- SbSeI (Pnma, no. 62): PBE+D3 ΔH_f -0.53 eV/atom; vs experiment: formation enthalpy -22.3 kcal/mol (vapour pressure measurement)
- rhombohedral Sb2Se3 (R-3m): PBE+D3 ΔH_f -0.26 eV/atom; vs experiment: Sb2Se3 (Pnma): formation enthalpy -127.7 kJ/mol, or -0.2647 eV/atom (298 K)
- GeZrO4 (P4/nbm): SevenNet-0 (machine-learned potential) ΔH_f -2.50 eV/atom
- ScInSi2O7 (C2): DFT (PBE) (remark: doubtful: it includes the strain energy of another functional's geometry) ΔH_f -2.70 eV/atom
- vacancy-ordered double perovskite Rb2SnBr6 (Fm-3m, no. 225): DFT (PBE) ΔH_f -1.32 eV/atom
- La4BiSb (I4mm): r2SCAN meta-GGA (remark: doubtful: it includes the strain energy of another functional's geometry) ΔH_f -0.99 eV/atom
- CoNiSi4 (R-3m): DFT (PBEsol) ΔH_f -0.54 eV/atom
- ordered In0.25Ga0.5Al0.25Sb0.25As0.75 (Cm, no. 8): r2SCAN meta-GGA ΔH_f -0.39 eV/atom
- SnSi2CGe2 (Imm2): PET-OMAD-S (machine-learned potential) ΔH_f 0.33 eV/atom
- ordered AlTe0.375Se0.375S0.25 (Pm, no. 6): PBE+D4 (remark: doubtful: it includes the strain energy of another functional's geometry) ΔH_f -0.55 eV/atom
- ScGa (Pm-3m): DFT (PBE) ΔH_f -0.59 eV/atom
- Ta4V (Fmmm, no. 69): MACE-MPA-0 (machine-learned potential) ΔH_f 0.03 eV/atom
- Zn4TeSeO2 (P-42m, no. 111): DFT (PBE) ΔH_f -0.77 eV/atom
- CuNi3 (Pm-3m): r2SCAN meta-GGA (remark: doubtful: it includes the strain energy of another functional's geometry) ΔH_f 0.05 eV/atom
- Zr4CN3 (Pm-3m, no. 221): rSCAN (remark: doubtful: it includes the strain energy of another functional's geometry) ΔH_f -1.81 eV/atom
- W5S6Se4 (Cm): PET-OMAD-S+D3(BJ) (machine-learned potential) ΔH_f -0.84 eV/atom